Simulation summary

PaRu3B [Pm-3m, no. 221], (1 1 0) slab by r2SCAN => surface energy 2.56 J/m²
LiTi3O4 [C2/m, no. 12], (3 1 -1) slab by r2SCAN => surface energy 1.04 J/m²